Calculated properties

When AgCu<sub>4</sub> (P4/nmm, no. 129) is calculated with WC, the density of states within about 0.2 eV of the Fermi level is 0.303 states/eV per atom.
When Au<sub>2</sub>BiY<sub>2</sub> (P4/mbm, no. 127) is calculated with EV93, the density of states within about 0.2 eV of the Fermi level is 0.575 states/eV per atom.
We ran r2SCAN meta-GGA on the (001) surface of Zr2IrP (P21/m) (21.2 Å film) and found that its density of states within about 0.2 eV of the Fermi level is 0.611 states/eV per atom.
We ran HISS on the (001) surface of Hf3TiIn (Cmcm) (8.7 Å film) and found that its density of states within about 0.2 eV of the Fermi level is 0.723 states/eV per atom.
When Ga<sub>2</sub>Ru<sub>2</sub>V<sub>3</sub> (R-3m, no. 166) is calculated with DFT-LDA, the density of states within about 0.2 eV of the Fermi level is 0.555 states/eV per atom.
When the (100) facet of IrTi<sub>4</sub>Zr (C2/m, no. 12) (film thickness 16.1 Å) is calculated with DFT (PBEsol), the density of states within about 0.2 eV of the Fermi level is 1.450 states/eV per atom.
When the (100) facet of Au<sub>5</sub>GaSr (I-4m2, no. 119) (film thickness 3.6 Å) is calculated with HSE06 hybrid DFT (remark: doubtful), the density of states within about 0.2 eV of the Fermi level is 0.252 states/eV per atom.
When the (100) facet of Pd<sub>6</sub>SiZn (I4/mmm, no. 139) (film thickness 6.1 Å) is calculated with rev-vdW-DF2 (remark: doubtful), the density of states within about 0.2 eV of the Fermi level is 0.786 states/eV per atom.